{"formula": "MoTiGe", "sg": "No. 160", "xc": "SevenNet-0 (machine-learned potential)", "volume [Å³/atom]": 18.0}